Calculated properties

Compound  Case  Functional  Remark  Change in n-type Schottky barrier height, ΔSBH_n (positive with rising EWF) [eV]
TiN(001)/m-HfO₂(010)/TiN(001) stack with an interstitial F  2.3 Å inside the electrode from interface 1, 9.4×10¹³ per cm²  HSE  one site in one model; the defect moves or rebonds away from this site; only its sign was checked against measurements  0.00